First-principles data

## InGaZnO4 in a low-density amorphous state at 5.53 g/cm³, O atom (neighbours Zn at 1.91 Å (which has 4 O), Zn at 2.07 Å (5 O), In at 2.14 Å (4 O), In at 2.23 Å (5 O); 2.37 Å from the defect) at an O vacancy (charge +1; the missing O was bonded to 2 In and 2 Zn; nearest metals In at 1.9 Å, In at 2.2 Å, Zn at 2.4 Å, Zn at 3.1 Å and Zn at 3.6 Å)
r²SCAN results
remark: a learned potential made the glass; this form is never the stable one in HSE06
s contribution to the local spin moment in the PAW sphere: 0.006 electrons
p contribution to the atom's net spin in its projector augmented-wave (PAW) sphere: 0.041 electrons